Computed values

Within r2SCAN on PBEsol geometries, randomly placed interstitial N atoms in Al<sub>3</sub>Zr (zirconium trialuminide) in I4/mmm, tetragonal (D023 phase, concentration of 5.8 per 100 lattice sites) (remark: the interstitials may not be on their most stable site) is found to have a Fermi-level DOS per atom of 0.25 states/(eV atom).

Within binary-encounter-Bethe (BEB) theory on G0W0 levels//ωB97X-D3(BJ), gaseous SiCl (name: chlorosilylidyne radical) (remark: not checked against measurements) is found to have a total electron-impact ionization cross section Q<sub>ion</sub>(8 eV) of 0.0912 Å², a total electron-impact ionization cross section Q<sub>ion</sub>(10 eV) of 0.502 Å², a total electron-impact ionization cross section Q<sub>ion</sub>(12 eV) of 0.902 Å², a total electron-impact ionization cross section Q<sub>ion</sub>(15 eV) of 2.10 Å², a total electron-impact ionization cross section Q<sub>ion</sub>(20 eV) of 3.98 Å² and a total electron-impact ionization cross section Q<sub>ion</sub>(30 eV) of 6.16 Å².

Within HSE06 ΔSCF on r2SCAN geometries, a Ga atom (with a share of the trapped electrons; neighbours O at 1.87, 1.89 and 1.91 Å; nearest metal In at 2.62 Å; 1.72 Å from the defect) at an O vacancy holding one H (charge -1; as H on metal; the missing O was bonded to 1 In and 2 Ga; nearest metals Ga at 1.7 Å, In at 1.8 Å, Ga at 2.1 Å, Ga at 3.0 Å and Ga at 3.5 Å) in amorphous In-Ga-Zn oxide (In:Ga:Zn = 2:3:1) (remark: not checked against measurements; a learned potential made the glass; the structure isn't a minimum in HSE06; metals trap two of the electrons, and in HSE06 such forms are almost never as stable as charge +1; includes a lasting rearrangement of the glass; without the cell's charged background, about 0.2 eV higher per unit of positive charge) is found to have a Ga 2p XPS binding energy shift vs. the mean over Ga atoms in the defect-free film of -0.44 eV.

Ga-site vanadium in zinc-blende gallium arsenide in F-43m, cubic (charge -1, spin 3/2, about C3v symmetry, nucleus: As with 4 Ga at 2.44 to 2.45 Å, 6.08 Å from the atom with the most spin, mean of 3 alike) was studied in DD-PBE0 on HSE06 geometries (remark: the isotropic part lacks core polarization), where its A<sub>iso</sub>(⁷⁵As) equals 15.5 MHz and its b(⁷⁵As) (anisotropic hf term, A∥ = a + 2b) equals -0.25 MHz.

Within rev-vdW-DF2, an ordered monolayer of the phosphonic acid C18H39O3P (R-PO(OH)2 → RPO3H* + H*, R = octadecyl, H* on a surface anion) on bare α-Al2O3(1-102) (4.11 molecules per nm², 1 per cell) is found to have a number of gauche defects in the tails of 0 per cell, a mean molecule–substrate bond count of 2 per molecule and a mean bonding distance between oxygen in the molecule and aluminum in the surface of 1.85 Å.

Within GGA-PBEsol, wurtzite AlN with Zn on 16.7% of the cation sites and Hf on 16.7% of the cation sites ((0001) film at +1% biaxial strain, one quasi-random Al32Zn8Hf8N48 cell, uniform polarization reversal through the layered hexagonal structure) (remark: the same calculation in r2SCAN+rVV10 missed its lab check; real films switch at far lower fields) is found to have a theoretical intrinsic coercivity from the steepest slope of the polarization-reversal path, forward of 20.9 MV/cm and an intrinsic coercive field for backward switching, from the steepest slope of the energy path of 20.7 MV/cm.

the aqueous conversion of [Sn(HPO4)(OH)(H2O)]⁻ (distorted trigonal pyramidal, singlet, ligand bound by 1 phosphoryl O, protonated at phosphoryl O) to [Sn(HPO4)(OH)]⁻ (trigonal pyramidal, singlet, ligand bound by 2 phosphoryl O, protonated at phosphoryl O) (balanced by liquid water; ligand, in any protonation state: phosphate) was studied in ωB97M-V/SMD//B3LYP-D4 with no outer waters (remark: not checked against measurements), where its standard Gibbs energy change (ΔG°, 25 °C) equals 3.8 kJ/mol.

Within HSE06-D3//r2SCAN+rVV10, Si(OEt)4 adsorbed on fluorinated anatase TiO2(101), with 5.2 terminal F and 5.2 bridging F per nm² (adsorbed without dissociation, 0.86/nm²) (remark: not checked against measurements; the gap nearly closes, so it's sensitive to the cell and method) is found to have a ΔE<sub>ads</sub> (negative means binding) of -0.75 eV.

the oxidative addition of H<sub>2</sub>S to Ir(acac)(CO)<sub>2</sub> to form IrH(acac)(SH)(CO)<sub>2</sub> in the gas phase (acac: acetylacetonate) was studied in ωB97X-D3(BJ), where its Hirshfeld atomic charge on iridium in reactant 1 equals 0.09 e, its d(S–H) of the reacting bond in the second reactant equals 1.34 Å, its Mayer bond index for the S-H bond that reacts in the second reactant equals 0.99 and its S Hirshfeld charge (reactant 2) equals -0.13 e.

Within r2SCAN+rVV10, the added Mo atom (originally bonded to 4 Mo) carrying 2 acac on Mo(110) + adatom (simulation cell with a 1.75 nm² cross-section parallel to the surface) (remark: a state may be metastable) is found to have a shortest bond distance from the Mo atom to the surface of 2.55 Å and a number of surface bonds retained by the Mo atom of 4.

Within r2SCAN+rVV10, a single Pt adatom at an A step (with a square microfacet) of Al(111) (remark: the adatom is metastable, as it's lower once it enters or rearranges the surface) is found to have an energy at the lower step edge relative to the terrace of -1.241 eV.

polar orthorhombic (Pca21) HfO2 with Sc on 6.25% of the cation sites and P on 6.25% of the cation sites (stress-free, one quasi-random Hf28Sc2P2O64 cell) was studied in GGA-PBEsol, where its mean static dielectric constant at fixed strain equals 25.4, its static k value along the long a-axis at fixed strain equals 20.4, its κ along b (static, fixed strain) equals 27.6 and its ε<sub>c</sub> at fixed strain (static, polar axis) equals 28.3.

amorphous Ti30Si45C25 (melt-quenched, atoms at rest) was studied in PBEsol + Kubo-Greenwood (remark: the same calculation in r2SCAN missed its lab check on glasses; glasses richer in Si come out far too low; some light atoms bonded to each other; not fully relaxed; a learned potential made the glass), where its residual dc resistivity equals 187 μΩ-cm.

An ordered monolayer of the sulfonic acid C4H10O3S (R-SO3H → RSO3* + ½ H2, R = butyl) on bare Ir(111) (3.93 molecules per nm², 1 per cell) was studied in optB88-vdW on rev-vdW-DF2 geometries (remark: not checked against measurements; noisy by about 0.05 eV), where its work function of the bare surface equals 5.77 eV.

Within ωB97M-V/SMD//B3LYP-D4, the intermediate in the aqueous cleavage of the Si-C bond of Si(OSiH3)(OH)2-CH3 (a cluster model of a low-k organosilicate) by F⁻ with NH4⁺ (3 further explicit waters, etchant at 1 mol/L, its parts already together, associative path; at this point: adduct) is found to have a Wiberg bond order (WBO) of the silicon–carbon bond to the leaving group of 0.77, an IAO net charge q(Si) of the central atom of 1.81 e, a partial charge on the leaving carbon from intrinsic atomic orbital analysis of -0.92 e and a new-bond Si–F Wiberg index of 0.45.

Within HSE06 on r2SCAN geometries, a Ga atom (bonded to 5 O; to 6 O without the defect; 3.85 Å from the defect) at interstitial H (charge -1; as a hydroxyl; nearest metals Zn at 2.2 Å, Ga at 2.6 Å, Ga at 2.7 Å, Ga at 2.8 Å and Ga at 2.9 Å) in amorphous Ga-Zn oxide (Ga:Zn = 5:1) (remark: such values missed their lab check; a learned potential made the glass; metals trap two of the electrons; includes a lasting rearrangement of the glass) is found to have a gallium-71 quadrupolar coupling C_Q of 25.0 MHz.

The band of the O-H stretch of OH bonded to Ga (one mode per cell) at the reacting site after the step O-Si(SiCl3)Cl2* + H2O → O-Si(SiCl3)Cl(OH)* + HCl (earlier: Si2Cl6 binds at O-H and loses Cl as HCl; SiCl3 = trichlorosilyl) on amorphous InGaZnO<sub>4</sub> slab bearing 6.9 OH per square nanometer of surface (cell covering 1.2 square nanometres) was studied in r2SCAN+rVV10 (remark: such values missed their lab check in r2SCAN+rVV10; one small patch, and a learned potential made the glass; the product may have lower forms), where its harmonic frequency equals 3784 cm-1, its anharmonic frequency (Morse estimate) equals 3598 cm-1 and its ν̃_harm with H replaced by ²H equals 2755 cm-1.

ZnTe (F-43m) with Li on 1.56% of the Zn sites (2.8×10²⁰ cm⁻³) (periodic array of neutral dopants, at the undoped r2SCAN+rVV10 lattice, no spin-orbit coupling) was studied in r²SCAN (remark: not checked against measurements), where its free holes per dopant equals 1.

A C atom (in C16H41HfN4; bonded to 2 H, N and C; one of 8 alike) of reacted Hf(NEt2)4 (turned into C16H41HfN4 (with H from the slab, on O)) on Si(100)-(2×1) with every dimer capped by one OH and one H, the OH groups aligned on one side of the row (0.42 nm⁻² coverage) was studied in PBEsol ΔSCF on r2SCAN+rVV10 geometries (remark: its lab check passed, but had no case like this; the surface is metastable, as it has a lower form; other products may be lower), where its C 1s BE (vs. E<sub>vac</sub> of the adsorbate-free surface, one-point calibration to experiment) equals 289.98 eV.

Within harmonic transition-state theory on rev-vdW-DF2, the conversion of adsorbed Al(CH<sub>3</sub>)<sub>2</sub> and adsorbed Ti(CH<sub>3</sub>)Cl<sub>3</sub> into adsorbed Al(CH<sub>3</sub>)<sub>2</sub>Cl and adsorbed Ti(CH<sub>3</sub>)Cl<sub>2</sub> on Al-terminated Al<sub>3</sub>Ti(110) (remark: this method missed its lab check on barriers; further bonds break past the saddle) is found to have a log10 of the forward reaction rate per site in s⁻¹ at unit coverages and 200 °C of 7.5, a log10 of the forward reaction rate per site in s⁻¹ at unit coverages and 300 °C of 8.3 and a log10 of the forward reaction rate per site in s⁻¹ at unit coverages and 400 °C of 8.9.

the oxidative addition reaction RhCl3 + HF → RhHCl3F in the gas phase was studied in PBE0-D3(BJ)//ωB97X-D3(BJ) (remark: the same calculation in ωB97M-V missed its lab check on transition metals' reaction enthalpies; a ground state's spin is unsure; a species has a lower, rearranged form), where its enthalpy of reaction at 298 K equals 123.0 kJ/mol.

Within r²SCAN, an O atom (of a hydroxyl; neighbours Ga at 1.94 Å (which has 4 O), Zn at 2.03 Å (4 O), Zn at 2.28 Å (5 O); H at 0.986 Å; 0.99 Å from the defect) at interstitial H (charge -1; as a hydroxyl; nearest metals Zn at 2.4 Å, Ga at 2.4 Å, Zn at 2.4 Å, Zn at 2.7 Å and Ga at 3.1 Å) in amorphous mixed oxide of indium, gallium and zinc in the atomic proportions 2:1:3 (remark: such values missed their lab check; a learned potential made the glass; it may ionize in a larger cell; metals trap two of the electrons, and in HSE06 such forms are almost never as stable as charge +1) is found to have a ¹⁷O NMR quadrupolar coupling parameter C_Q of -5.20 MHz and an asymmetry parameter of the nuclear quadrupole interaction of 0.47.

A P interstitial in Co (cobalt) in P6<sub>3</sub>/mmc, hexagonal (FM order, P_P2 = 1 bar, formation of compound phases not considered) was studied in PBEsol on rescaled RPBE geometries (remark: not checked against measurements), where its common logarithm of the equilibrium P-to-host atom ratio in solid solution at 100 °C equals -15.8, its common logarithm of the equilibrium P-to-host atom ratio in solid solution at 400 °C equals -10.6 and its common logarithm of the equilibrium P-to-host atom ratio in solid solution at 800 °C equals -8.1.

Within RPBE//rev-vdW-DF2, dmbd adsorbed on Al/Ru-terminated RuAl(110) (dmbd: 2,3-dimethylbutadiene) (remark: the same calculation in rev-vdW-DF2 missed its lab check) is found to have a binding energy to the surface (negative if bound) of -0.76 eV and a formation energy (reference species: CH<sub>4</sub>(g), H<sub>2</sub>(g)) of 5.75 eV.

Cu on Zn's site next to N on O's site in wurtzite ZnO in P63mc (charge +3, spin 1/2, about Cs symmetry, nucleus: Zn with 3 O at 1.91 Å, 3.16 Å from the atom with the most spin, mean of 2 alike) was studied in r2SCAN on HSE06 geometries (remark: may be spin-contaminated; the isotropic part lacks core polarization), where its isotropic part of the zinc-67 hyperfine coupling equals 5.63 MHz and its Zn-67 anisotropic HFCC A<sub>dip</sub> (A∥ = A<sub>iso</sub> + 2A_dip) equals 1.49 MHz.

heavily doped GaP (F-43m) with 1.56% substitution of P by Ge ([Ge] = 3.9×10²⁰ cm⁻³) (non-SOC calculation, ordered array of neutral impurities, host at its undoped r2SCAN lattice constants) was studied in r²SCAN (remark: not checked against measurements), where its hole Fermi energy (E<sub>v</sub> − E<sub>F</sub>) with the acceptors replaced by host atoms and their holes compensated by jellium equals 0.137 eV.

Within DD-r2SCAN + one-dimensional multiphonon theory with HSE06 coupling, Pt on Al's site in wurtzite AlN in P63mc (net spin 1 μB at charge +2 and 2 μB at charge +1) (remark: from an extrapolated curve; other routes probably dominate; such values missed their lab check badly, and real capture can be far faster) is found to have a hole capture cross section by direct multiphonon emission at room temperature for the defect in charge state +1 of 5.1e-22 cm².

Within RPBE on rescaled r2SCAN geometries, cleavage on the (0001) plane of NbSi2 in P6222 (C40 structure, cut between atomic planes 2.19 Å apart, with Nb and Si outermost on both sides) (remark: not checked against measurements; may be of another magnetic state) is found to have a relaxed work of separation W<sub>sep</sub> in the 1×1 surface cell (both surfaces combined) of 4.22 J/m², an unrelaxed cleavage energy (total for both faces) of 4.35 J/m² and a σ<sub>max</sub> of the rigid traction–separation curve (estimated at the r²SCAN peak position) of 34.0 GPa.

a 5-layer stack of H-MoTe2 in AbA BcB CaC BcB CaC stacking (stacking written from the bottom layer up, anion sites capitalized) was studied in HSE06 on r2SCAN+rVV10 geometries (remark: not checked against measurements), where its E<sub>CBM</sub>(0.60 Γ→K) − E<sub>vac</sub> (top side) equals -3.839 eV, its contribution of layer 1 from the bottom to the conduction band minimum equals 18 %, its contribution of layer 2 from the bottom to the conduction band minimum equals 30 %, its contribution of layer 3 from the bottom to the conduction band minimum equals 25 %, its contribution of layer 4 from the bottom to the conduction band minimum equals 21 % and its contribution of layer 5 from the bottom to the conduction band minimum equals 6 %.

Se on S's site in zinc-blende CdS in F-43m (with the pure elements as reservoirs) was studied in r2SCAN with HSE06 band edges (remark: not checked against measurements), where its formation energy with the Fermi level at midgap equals 0.12 eV and its q minimizing the formation energy E<sub>f</sub>(q) at E<sub>F</sub> = E<sub>g</sub>/2 above the VBM equals 0.00 e.

Within PBEsol ΔSCF on HSE06 geometries, a Si atom (bonded to 3 O at 1.63 to 1.65 Å and 1 Si at 2.38 Å; 2.2 Å from the defect's centre; 0.1 Å into the amorphous SiO2 from the interface) at a Si vacancy (charge 0; 2.0 Å into the Si0.75Ge0.25 from the interface) in a stack of SiO<sub>2</sub>/Si<sub>0.75</sub>Ge<sub>0.25</sub>(001) strained to Si (remark: atoms' shifts narrowly missed their lab check; one small model of the interface; the alloy is an ordered stand-in; atoms move off their sites; the frozen core made Si's shifts 12% too large in test molecules) is found to have a Si 2p core-level shift (CLS) referenced to the same atom in the defect-free cell of 0.81 eV, an initial-state component of the Si 2p CLS vs. the same atom in the defect-free cell of 0.35 eV and a Si 2p chemical shift due to final-state effects, relative to the same atom in the defect-free system of 0.46 eV.

a single Pt adatom on Cu(110) under 3% of biaxial compression was studied in r2SCAN+rVV10, where its nearest-neighbour distance to Cu at the saddle point for the most facile hop equals 2.38 Å, its z<sub>TS</sub> − z<sub>top</sub>(clean) for the lowest-barrier hop equals 1.16 Å, its Bader charge at the saddle point for the most favorable hop equals -0.59 e and its adatom local spin magnetic moment, magnitude, by Hirshfeld analysis at the saddle of the minimum-barrier hop equals 0.00 μ_B.